First-principles data

a 6-atom Ir cluster on α-cristobalite SiO2(101) at 4.9 Cl nm⁻² (lowest-energy structure found, unreacted with the surface) was studied in r2SCAN+rVV10 (remark: this method missed its lab check; includes a change of depth between the clusters; rests on an intact structure that is metastable against reacting with the surface), where its E_4 + E_2 − E_N (adsorbed clusters, N the total number of atoms) equals 4.74 eV. Within HSE06+D3(BJ)//r2SCAN+rVV10, a 6-atom Mn cluster on monolayer MoSe2 (lowest form found, unreacted with the surface) (remark: the same calculation in r2SCAN+rVV10 missed its lab check; rests on an intact structure that is metastable against reacting with the surface; the program warned about an electronic state; its magnetic state differs between methods) is found to have an E_4 + E_2 − E_N (adsorbed clusters, N the total number of atoms) of 1.23 eV. Ti_6 on single-layer MoTe2 (lowest-energy structure found, unreacted with the surface) was studied in r2SCAN+rVV10 (remark: this method missed its lab check; rests on an intact structure that is metastable against reacting with the surface), where its E_4 + E_2 − E_N (adsorbed clusters, N the total number of atoms) equals 2.97 eV. Within HSE06+D3(BJ)//r2SCAN+rVV10, Mg_6 supported on Si(100)(2×1)-H, two H per dimer (one on each dimer atom) (lowest-energy structure found, unreacted with the surface) (remark: the same calculation in r2SCAN+rVV10 missed its lab check; includes a change of depth between the clusters; a larger cell may hold a lower, longer shape; rests on an intact structure that is metastable against reacting with the surface) is found to have an E_4 + E_2 − E_N (adsorbed clusters, N the total number of atoms) of 0.26 eV.